DFT results

HSE06 on r²SCAN geometries gives a Zn atom (bonded to 4 O; 2.57 Å from the defect) at interstitial H (charge -1; as a hydroxyl; nearest metals Zn at 2.5 Å, Zn at 2.6 Å, Zn at 2.7 Å, Zn at 2.8 Å and Zn at 2.9 Å) in gallium zinc oxide (amorphous, 1 Ga per 5 Zn) (remark: such values missed their lab check; a learned potential made the glass; metals trap two of the electrons, and in HSE06 such forms are almost never as stable as charge +1; includes a lasting rearrangement of the glass; the sign means little, as η is near 1) a QCC C_Q for Zn-67 of -15.1 MHz.
r²SCAN gives a Zn atom (bonded to 5 O; to 4 O without the defect; 2.40 Å from the defect) at interstitial H (charge -1; as a hydroxyl; nearest metals Zn at 2.4 Å, Zn at 2.4 Å, Zn at 2.4 Å, Zn at 2.4 Å and In at 2.5 Å) in amorphous In-Zn oxide (In:Zn = 1:2) (remark: such values missed their lab check; a learned potential made the glass; it may ionize in a larger cell; metals trap two of the electrons, and in HSE06 such forms are almost never as stable as charge +1) a QCC C_Q for Zn-67 of 16.8 MHz and an asymmetry η$_Q$ of the quadrupole coupling tensor of 0.33.
LAK on r²SCAN geometries predicts that a Zn atom (bonded to 4 O; to 5 O without the defect; 3.29 Å from the defect) at an O vacancy (charge +2; the missing O was bonded to 1 Ga and 3 Zn; nearest metals Zn at 2.1 Å, Zn at 2.3 Å, Zn at 2.5 Å, Ga at 3.1 Å and Zn at 3.3 Å) in gallium zinc oxide (amorphous, 1 Ga per 2 Zn) (remark: such values missed their lab check; a learned potential made the glass; includes a lasting rearrangement of the glass) has a QCC C_Q for Zn-67 of 34.3 MHz.
LAK on r²SCAN geometries predicts that a Zn atom (bonded to 4 O at 1.91 to 2.08 Å) in indium zinc oxide (amorphous, 1 In per 5 Zn) (defect-free, melt-quenched sample 3) (remark: such values missed their lab check; a learned potential made the glass; the sign means little, as η is near 1) has a QCC C_Q for Zn-67 of 15.0 MHz.
LAK on r²SCAN geometries gives a Zn atom (bonded to 4 O; 2.58 Å from the defect) at interstitial H (charge +1; as a hydroxyl; nearest metals Ga at 2.4 Å, Zn at 2.6 Å, Ga at 3.2 Å, Zn at 3.4 Å and Zn at 3.6 Å) in gallium zinc oxide (amorphous, 1 Ga per 1 Zn) (remark: such values missed their lab check; a learned potential made the glass; includes a lasting rearrangement of the glass) a QCC C_Q for Zn-67 of -13.0 MHz.
r²SCAN with semicore states predicts that a Zn atom (bonded to 4 O at 1.94 to 2.10 Å) in a-InGaZnO (In:Ga:Zn = 1:3:6) (defect-free, melt-quenched sample 6) (remark: such values missed their lab check; a learned potential made the glass; the sign means little, as η is near 1) has a QCC C_Q for Zn-67 of -15.9 MHz.
r²SCAN with semicore states gives a Zn atom (bonded to 4 O at 1.96 to 2.01 Å) in amorphous In-Zn oxide (In:Zn = 1:3) (defect-free, quenched sample 5) (remark: such values missed their lab check; a learned potential made the glass) a QCC C_Q for Zn-67 of 20.4 MHz.